Compound & Symmetry & Functional & High-frequency dielectric constant & observed \\
\hline
rocksalt rubidium bromide & - & DFT-LDA & 2.73 & electronic permittivity = 2.33 (rock-salt, square of optical refractive index) \\
KTiO(AsO4) & Pna21 & revPBE & 3.62 & - \\